Crystal & Symmetry & Method & Volume [Å³ per atom] \\
\hline
MnFeB$_2$ & Pmn2$_1$, #31 & DFT-r2SCAN & 8 \\
Ba2ZnIn & P4/mmm & DFT-r2SCAN & 37 \\
TiMoSi & Pnma, #62 & DFT-r2SCAN & 15 \\
SrAgBi2 & P4/nmm & r2SCAN+rVV10 & 29 \\
Sr$_2$Mg$_5$Au$_3$ & Cmc2$_1$, #36 & DFT-r2SCAN & 24 \\
ordered Cs$_{0.5}$Rb$_{0.5}$BF$_4$ & R$\bar{3}$m, #166 & DFT-r2SCAN & 17 \\
Cu2Ag5Au5 & C2/m & DFT-r2SCAN & 16 \\
Sr$_3$Co$_2$Ni$_4$P$_6$ & Immm, #71 & DFT-r2SCAN & 17 \\
YCu$_4$P$_3$ & P4/mmm, #123 & DFT-r2SCAN & 15 \\
La2IrCuSn4 & Amm2 & DFT-r2SCAN & 25 \\
Cs$_2$KMg$_2$Br$_7$ & I4/mmm, #139 & r2SCAN+rVV10 & 33 \\
Hf$_2$Co$_2$Pt & P4/mbm, #127 & DFT-r2SCAN & 15 \\
Sc$_3$Se & I$\bar{4}$, #82 & DFT-r2SCAN & 21 \\
Fr$_2$KInSb$_2$ & Ibam, #72 & r2SCAN+rVV10 & 43 \\
Mg$_2$Pd$_3$Au$_2$ & C2/m, #12 & DFT-r2SCAN & 16 \\
Y$_6$Fe$_2$Ge & Immm, #71 & DFT-r2SCAN & 25 \\
Na$_3$PaI$_6$Br$_2$ & C2/m, #12 & r2SCAN+rVV10 & 39 \\
RuS$_3$O$_9$ & Cc, #9 & DFT-r2SCAN & 14 \\
SrCd2P2 & P-3m1 & DFT-r2SCAN & 24 \\
Ba$_8$IrF$_2$ & C2/m, #12 & r2SCAN+rVV10 & 48 \\
Ba$_3$Yb$_2$O$_5$Cl$_2$ & I4/mmm, #139 & DFT-r2SCAN & 20 \\
Ba$_2$InZrTe$_5$ & Cmc2$_1$, #36 & r2SCAN+rVV10 & 35 \\
Pd6Cu2Au & Fmmm & DFT-r2SCAN & 15 \\
Sr$_3$Cu$_4$Sb$_4$ & Immm, #71 & DFT-r2SCAN & 23 \\
La$_4$Pt$_7$ & C222, #21 & DFT-r2SCAN & 23 \\
Hf$_3$O$_3$N$_2$ & Cmc2$_1$, #36 & DFT-r2SCAN & 14 \\
YbAg$_2$Sn & Fm$\bar{3}$m, #225 & DFT-r2SCAN & 21 \\
KPuVO$_5$ & C2/c, #15 & r2SCAN+U & 16 \\
YMgNi & C2/m & DFT-r2SCAN & 21 \\
RbNa2InBr4 & P2/m & r2SCAN+rVV10 & 31 \\
Fr$_2$LiYbCl$_6$ & Fm$\bar{3}$m, #225 & r2SCAN+rVV10 & 28 \\
CoIr$_6$B$_3$ & P2$_1$/m, #11 & DFT-r2SCAN & 12 \\